First-principles data

InGaSe3 in P21/m, sheet, 4 layers | rVV10 | ionisation energy: 6.01 eV
ordered In$_{0.5}$Ga$_{0.5}$AlO$_3$ (001) in C2/c, 10.4 Å thick | DFT (PBEsol) | ionisation energy: 6.97 eV
Ba$_3$SnCl$_2$, film with its surfaces parallel to the (010) planes, ≈10-Å-thick layer with the outermost Ba substituted by Ca, indices in the ordered crystal's lattice basis | DFT (PBEsol) | ionisation energy: 3.12 eV
ordered GaP$_{0.2}$As$_{0.8}$ (100) in Imm2, 4.0 Å thick | HSE06@PBE | ionisation energy: 5.72 eV